Task: estimate the r2SCAN meta-GGA result for LiMgNiIn [F$\bar{4}$3m].
Answer: enthalpy of formation -0.26 eV/atom

Task: estimate the r²SCAN+rVV10 result for FePSe$_3$ [R$\bar{3}$].
Answer: enthalpy of formation -0.26 eV/atom

Task: estimate the r2SCAN meta-GGA result for Mn$_6$RuGe [Fm$\bar{3}$m].
Answer: enthalpy of formation -0.10 eV/atom

Q: What does DFT (PBE) give for CeRh$_3$Ga$_2$ [P6/mmm]?
A: The enthalpy of formation is -0.75 eV/atom.

Q: What does DFT (PBE) give for layered lithium chromite?
A: The enthalpy of formation is -2.07 eV/atom.

Q: What does r2SCAN meta-GGA give for K4Na12Ba [P-6m2]?
A: The enthalpy of formation is 0.03 eV/atom.

Task: estimate the r²SCAN+rVV10 result for Na$_2$LiBe$_3$As$_3$ [P3m1].
Answer: enthalpy of formation -0.53 eV/atom

Task: estimate the r²SCAN+U result for ordered W$_{0.5}$Mo$_{0.5}$F$_3$ [P4/mmm].
Answer: enthalpy of formation -2.61 eV/atom

Q: What does r2SCAN meta-GGA give for Na$_2$In$_3$ [P4/m]?
A: The enthalpy of formation is -0.16 eV/atom.

Task: estimate the r²SCAN+rVV10 result for K$_2$SiAs$_2$ [Ibam].
Answer: enthalpy of formation -0.58 eV/atom

Task: estimate the r2SCAN meta-GGA result for AgAuS [P4$_1$22].
Answer: enthalpy of formation -0.11 eV/atom

Task: estimate the r²SCAN+U result for CoFe$_3$O$_6$ [Cm].
Answer: enthalpy of formation -1.52 eV/atom

Task: estimate the DFT (PBE) result for BiAsO$_4$ (bismuth(III) arsenate) [P3$_1$21].
Answer: enthalpy of formation -1.29 eV/atom
Experiment gives BiAsO4 (phase not stated) a formation enthalpy of -795.21 kJ/mol, or -1.3736 eV/atom (298.15 K).

Q: What does r²SCAN+rVV10 give for Bi$_2$HfO$_4$Se [P4/nbm]?
A: The enthalpy of formation is -2.08 eV/atom.

Q: What does r²SCAN+rVV10 give for TlAs [P212121]?
A: The enthalpy of formation is 0.02 eV/atom.

Task: estimate the r²SCAN+U result for ZnCo3Fe8O16 [Pm].
Answer: enthalpy of formation -1.61 eV/atom

Q: What does r2SCAN meta-GGA give for ScAuSb [P63/mmc]?
A: The enthalpy of formation is -0.75 eV/atom.

Q: What does r²SCAN+U+rVV10 give for Rb$_3$Ni$_2$MnCl$_9$ [P4/mmm]?
A: The enthalpy of formation is -1.66 eV/atom.

Q: What does r2SCAN meta-GGA give for Ti3CuN [Cmcm]?
A: The enthalpy of formation is -0.94 eV/atom.

Q: What does r2SCAN meta-GGA give for Tl$_2$Mn(SeO$_3$)$_2$ [R$\bar{3}$m]?
A: The enthalpy of formation is -1.12 eV/atom.

Task: estimate the r2SCAN meta-GGA result for SrScCl$_5$ [P2$_1$/c].
Answer: enthalpy of formation -2.59 eV/atom

Task: estimate the r²SCAN+U result for CrTiO3 [P-1].
Answer: enthalpy of formation -2.75 eV/atom

Task: estimate the r2SCAN meta-GGA result for ZrTaWB$_6$ [P6$_3$/mmc].
Answer: enthalpy of formation -0.60 eV/atom

Q: What does DFT (PBE) give for CoO$_2$H (cobalt oxide hydroxide) [P6$_3$/mmc]?
A: The enthalpy of formation is -1.04 eV/atom.